AlMoCo6 (P-6m2), biaxially strained by -0.8% in the (11-20) plane by GGA-PBE → strain normal to the (11-20) plane 0.780 %
TaPtSe4 (C2/m), at 1 GPa by PBE+D3(BJ) → lattice constant a 12.92 Å, lattice constant b 3.602 Å, lattice constant c 6.218 Å, density 9.046 g/cm³, mean distance to the nearest neighbour 2.553 Å, shortest distance from Ta to its first shell of neighbours 2.570 Å